Simulation summary

## reaction 2 NiCp(NO)(g) + 5 [Al(CH3)2Cl]2(g) + 25/2 H2(g) → Ni2Al3(s) + 2 AlCp(g) + 5 Al(CH3)Cl2(g) + 15 CH4(g) + 2 NH3(g) + 2 H2O(g)
RPBE//rev-vdW-DF2 results
remark: this method missed its lab check, putting depositions too far uphill
reaction energy without zero-point or thermal corrections: -12.66 eV
Gibbs free energy change at 200 °C for gaseous reactants and products each at 1 bar: -15.15 eV
Gibbs free energy change at 300 °C for gaseous reactants and products each at 1 bar: -16.02 eV
Gibbs free energy change at 400 °C for gaseous reactants and products each at 1 bar: -16.81 eV

## the reaction Ni(tmeda)Cl2(g) + 4/7 N2O(g) → Ni(s) + 6/7 tmeda(g) + 2/7 HCN(g) + 4/7 CO(g) + 4/7 N2(g) + 2 HCl(g), tmeda: tetramethylethylenediamine
rev-vdW-DF2 results
remark: this method missed its lab check, putting depositions too far uphill
reaction energy without zero-point or thermal corrections: 0.77 eV
Gibbs free energy change at 200 °C for gaseous reactants and products each at 1 bar: -1.68 eV
Gibbs free energy change at 300 °C for gaseous reactants and products each at 1 bar: -2.11 eV
Gibbs free energy change at 400 °C for gaseous reactants and products each at 1 bar: -2.55 eV

## reaction Ir(hfac)(CO)2(g) + 1/2 N2H4(g) → Ir(s) + 2 CF3CHO(g) + HCN(g) + 2 CO(g), hfac: hexafluoroacetylacetonate
r2SCAN+rVV10//rev-vdW-DF2 results
remark: this method missed its lab check, putting depositions too far uphill
reaction energy without zero-point or thermal corrections: 3.53 eV
Gibbs free energy change at 200 °C for gaseous reactants and products each at 1 bar: 0.34 eV
Gibbs free energy change at 300 °C for gaseous reactants and products each at 1 bar: -0.25 eV
Gibbs free energy change at 400 °C for gaseous reactants and products each at 1 bar: -0.84 eV

## the reaction MoBr4(g) + 3 SiH4(g) → MoSi2(s) + SiBr4(g) + 6 H2(g)
optB88-vdW//rev-vdW-DF2 results
remark: this method missed its lab check, putting depositions too far uphill
reaction energy without zero-point or thermal corrections: -3.30 eV
Gibbs free energy change at 200 °C for gaseous reactants and products each at 1 bar: -4.61 eV
Gibbs free energy change at 300 °C for gaseous reactants and products each at 1 bar: -4.85 eV
Gibbs free energy change at 400 °C for gaseous reactants and products each at 1 bar: -5.11 eV

## reaction Cu(hfac)2(g) + 2 Al(C2H5)3(g) → CuAl2(s) + 3/2 CF3CHCHC(CF3)O(g) + 6 C2H4(g) + 5/2 CO(g) + H2(g) + 3 HF(g), hfac: hexafluoroacetylacetonate
rev-vdW-DF2 results
remark: this method missed its lab check, putting depositions too far uphill
reaction energy without zero-point or thermal corrections: 5.55 eV
Gibbs free energy change at 200 °C for gaseous reactants and products each at 1 bar: -3.04 eV
Gibbs free energy change at 300 °C for gaseous reactants and products each at 1 bar: -4.66 eV
Gibbs free energy change at 400 °C for gaseous reactants and products each at 1 bar: -6.26 eV

## reaction 4 Zn(C2H5)2(g) + WOF4(g) → W(s) + 4 Zn(C2H5)F(g) + 7/2 C2H4(g) + CO(g) + 3 H2(g)
rev-vdW-DF2 results
remark: this method missed its lab check, putting depositions too far uphill
reaction energy without zero-point or thermal corrections: 5.15 eV
Gibbs free energy change at 200 °C for gaseous reactants and products each at 1 bar: 0.13 eV
Gibbs free energy change at 300 °C for gaseous reactants and products each at 1 bar: -0.75 eV
Gibbs free energy change at 400 °C for gaseous reactants and products each at 1 bar: -1.62 eV

## reaction Sc(Me-amd)3(g) + 1/3 Si3H8(g) → ScSi(s) + 3 C2H4(g) + 6 HCN(g) + 35/6 H2(g), Me-amd: N,N'-dimethylacetamidinate
rev-vdW-DF2 results
remark: this method missed its lab check, putting depositions too far uphill
reaction energy without zero-point or thermal corrections: 14.39 eV
Gibbs free energy change at 200 °C for gaseous reactants and products each at 1 bar: 3.63 eV
Gibbs free energy change at 300 °C for gaseous reactants and products each at 1 bar: 1.74 eV
Gibbs free energy change at 400 °C for gaseous reactants and products each at 1 bar: -0.14 eV

## the reaction Cu(hfac)2(g) + 3 (CH3)3CNH2(g) → Cu(s) + Hhfac(g) + 3 CH3C(CH2)CH3(g) + 3 HCN(g) + 2 CO(g) + 6 HF(g), Hhfac: hexafluoroacetylacetone (enol), hfac: hexafluoroacetylacetonate
RPBE//rev-vdW-DF2 results
remark: this method missed its lab check, putting depositions too far uphill
reaction energy without zero-point or thermal corrections: 3.77 eV
Gibbs free energy change at 200 °C for gaseous reactants and products each at 1 bar: -5.60 eV
Gibbs free energy change at 300 °C for gaseous reactants and products each at 1 bar: -7.36 eV
Gibbs free energy change at 400 °C for gaseous reactants and products each at 1 bar: -9.11 eV